First-principles data

Calculations on the reaction Cu(hfac)(vtms)* → Cu(hfac)* + vtms* on Al-terminated θ-CuAl2(001) precovered with 15.9 Al per nm² (1.83 nm² cell, hfac: hexafluoroacetylacetonate, vtms: vinyltrimethylsilane, SiC5H12) with optB88-vdW//rev-vdW-DF2 (remark: the same calculation in rev-vdW-DF2 missed its lab check on clean surfaces' barriers; the surface itself rearranges; a bond is so stretched that an adsorbate may be little more than its pieces; an adsorbed state may be short-lived; it may split as it lands; only an estimate, as no saddle converged; further bonds break past the saddle) yield a reaction barrier measured from the adsorbed reactant of 0.34 eV. With harmonic transition-state theory on optB88-vdW//rev-vdW-DF2, we obtain for dissociation of adsorbed cyclo[CH(O)CHCHCHCHCH] into cyclo[CCH(O)CHCHCHCH]* and H* on Ru(10-11) (remark: the same calculation in rev-vdW-DF2 missed its lab check on barriers) a base-10 logarithm of the forward reaction rate constant in s⁻¹ at 200 °C of 6.8, a base-10 logarithm of the forward reaction rate constant in s⁻¹ at 300 °C of 7.9, a base-10 logarithm of the forward reaction rate constant in s⁻¹ at 400 °C of 8.6 and a log₁₀(k_−1/s⁻¹), reverse step, per site with θ = 1 for each reacting adsorbate, T = 300 °C of 8.1. Calculations on gaseous Si(OH)(OEt) (name: ethoxo(hydroxo)silicon) with CCSD(T)//ωB97X-D3(BJ) (remark: not checked against measurements) yield an IE_v of 9.36 eV and an AIE of 8.72 eV. With ωB97M-V//r2SCAN+rVV10, we obtain for the reaction Mg-O-H* + Hf(NMe2)4 → Mg-O-Hf(NMe2)3* + HNMe2 (next cycle's ligand exchange; following O-H* + MgCp2 → O-Mg(C5H5)* + CpH and then O-Mg(C5H5)* + H2O → O-Mg(OH)* + CpH; the grafted Mg is bonded to two O and one OH of the surface) on α-cristobalite SiO2(101) with 4.9 single silanols per nm² (1.63 nm² cell) (remark: not checked against measurements; the reference surface relaxed to a lower form) a reaction energy ΔE, separated reactants → separated products of -1.05 eV, an energy of the adsorbed products relative to the separated reactants, before desorption of -2.32 eV and an energy of desorption of the gaseous product of 1.28 eV.